When the (110) surface of Sc5Ru4Au in P4/mmm (6.8 Å film) is calculated with LDA, the work function is 3.88 eV.

We ran PBEsol on Be2Si2As3P in No. 5 and found that its incompressibility is 86 GPa.